Computed values

orthorhombic Ge<sub>2</sub>P<sub>3</sub>PbW<sub>6</sub> (Cmm2, no. 35) by optB88-vdW (remark: doubtful: it includes the strain energy of another functional's geometry) => energy of mixing from W2GeP and W2PbP in the P4mm structure 67.26 meV/atom